crystal & system & functional & remark & Ta 4f7/2 core-level binding energy relative to E$_{F}$ (calibrated against one experimental peak) [eV] & Ta 4f7/2 binding energy shift relative to the substrate peak [eV] \\
\hline
bare Ta(110) & surface Ta atom (bonded to H and 10 Ta, and to C and Al of the adsorbate; 0.1 Å above the adsorbate-free surface's top heavy atom; one of 2 alike) beside the adsorbed product of the step AlMe2* → AlMe* + Me* (earlier: AlMe3 monomer dissociates at its bond to Me), coverage 0.81 per nm² & RPBE ΔSCF on r2SCAN+rVV10 geometries & its lab check passed, but had no case like this; the product may have lower forms & 21.90 & 0.33 \\